Formula, Case, Theory, Remark, Molecular ΔE_ads (negative for binding) [eV]
amorphous SiO2 with 4.1 OH per 100 Å² of surface, "MoOF4 adsorbed on a full inhibitor layer of acetic acid (bound by AcOH + OH* → C2H3O2* + H2O; 3.4 per nm²), 1.45 nm² cell", r2SCAN+rVV10, not checked against measurements; one patch of a glass that a learned potential made; the slab has a lower form, -1.13
clean W(110), "tetrakis(dimethylamido)molybdenum adsorbed on a full inhibitor layer of (dimethylamino)trimethylsilane (bound by SiMe3(NMe2) → SiC5H14N* + ½ H2; 2.0 per nm²), less one molecule per cell,, 1.48 nm² cell", r2SCAN+rVV10, not checked against measurements, -3.04
clean Ru(0001), "tetrakis(dimethylamido)titanium adsorbed on a full inhibitor layer of butanethiol (bound by BuSH → C4H9S* + ½ H2; 5.7 per nm²), 1.57 nm² cell", r2SCAN+rVV10, not checked against measurements, -0.62
amorphous Al2O3 with 7.2 OH per 100 Å² of surface, "MoO2Cl2 adsorbed on a full inhibitor layer of 1,2-ethanedithiol (bound by ethanedithiol + OH* → C2H5S2* + H2O; 2.7 per nm²), 1.11 nm² cell", r2SCAN+rVV10, not checked against measurements; includes a rearrangement of the surface; one patch of a glass that a learned potential made; the slab has a lower form, -1.09
clean Mo(110), "MoCl5 adsorbed on a full inhibitor layer of pyrrole (bound by pyrrole → C4H4N* + ½ H2; 4.6 per nm²), less one molecule per cell,, 1.54 nm² cell", optB88-vdW//r2SCAN+rVV10, "not checked against measurements; the inhibitors move aside, over an unknown barrier", -3.08
clean Cu(111), "tricarbonyl(trimethylenemethane)ruthenium adsorbed on a full inhibitor layer of butylamine (bound by BuNH2 → C4H10N* + ½ H2; 6.1 per nm²), less one molecule per cell,, 1.48 nm² cell", optB88-vdW//r2SCAN+rVV10, not checked against measurements, -0.70
"amorphous Si3N4, surface groups: 4.3 NH2/nm² + 4.3 NH/nm²", "Si2H6 adsorbed, 1.16 nm² cell", ωB97M-V//r2SCAN+rVV10, not checked against measurements; one patch of a glass that a learned potential made; the slab has a lower form, -0.58
amorphous HfO2 with 6.7 OH per 100 Å² of surface, "tricarbonyl(trimethylenemethane)ruthenium adsorbed on a full inhibitor layer of aniline (bound by aniline + OH* → C6H6N* + H2O; 4.2 per nm²), less one molecule per cell,, 1.19 nm² cell", rev-vdW-DF2//r2SCAN+rVV10, not checked against measurements; one patch of a glass that a learned potential made, -0.31